Simulation summary

crystal; symmetry; theory; mixing energy relative to Ca2ZnN2 and Sr2ZnN2 in the I4/mmm structure [meV atom⁻¹]
SrCa3Zn2N4; Amm2, orthorhombic; DFT-LDA; 25.18